First-principles data

According to r²SCAN, EuGa2Al2 (I4/mmm) has a density of 5.75 g/cc, an energy above the convex hull of competing phases of -48 meV/atom, a cohesion energy of 3.50 eV/atom and a D(EF) of 0.29 per eV per atom.
According to r²SCAN, hexagonal KCa(CO3)F (P-6m2) has a density of 2.64 g/cc, an energy above the convex hull of competing phases of 0 meV/atom and a cohesion energy of 5.47 eV/atom.
According to r2SCAN+rVV10, tetragonal La2C2O (P4/nmm) has a density of 6.08 g/cc, an energy above the convex hull of competing phases of 43 meV/atom, a cohesion energy of 6.77 eV/atom and a D(EF) of 0.37 per eV per atom.
At the r²SCAN level, hexagonal Sm3Sc3Pd2Au (P-62m) shows a density of 7.65 g/cc, an energy above the convex hull of competing phases of 35 meV/atom and a D(EF) of 0.80 per eV per atom.
According to r²SCAN, hexagonal K2B4N4S (P63/mmc) has a density of 1.85 g/cc and a cohesion energy of 5.72 eV/atom.
According to r²SCAN, rhombohedral KBiIr2O6 (R-3) has a density of 7.03 g/cc, an energy above the convex hull of competing phases of 71 meV/atom and a cohesion energy of 4.54 eV/atom.
Measurements on La2Zr2O7 (Fd-3m) find a density of 6.05 g/cm³ (pyrochlore, ceramic, theoretical X-ray density, XRD lattice constant). According to r²SCAN, La2Zr2O7 pyrochlore has a density of 6.01 g/cc, an energy above the convex hull of competing phases of -57 meV/atom and a cohesion energy of 7.36 eV/atom.
According to r2SCAN+rVV10, orthorhombic KInCl2 (Cmcm) has a density of 3.18 g/cc, an energy above the convex hull of competing phases of 62 meV/atom and a cohesion energy of 3.17 eV/atom.